First-principles data

C14H24N2NiO15P4 in C2/c / hybrid DFT (HSE06) / calculated band gap: 4.06 eV
VRhTe in F-43m / SevenNet-l3i5 (machine-learned potential) (remark: without LO-TO splitting) / top optical phonon: 168 cm⁻¹
In5AlP5As in P3m1, lattice fixed to that of In5AlP5Sb / GW (G₀W₀@r2SCAN) / calculated smallest direct gap: 0.947 eV
HgIn4P4Se in R3m, lattice fixed to that of HgIn4P4S / DFT (r2SCAN) / mean distance to the nearest neighbour: 2.527 Å / mean distance from the Se site to its 4 nearest neighbours: 2.666 Å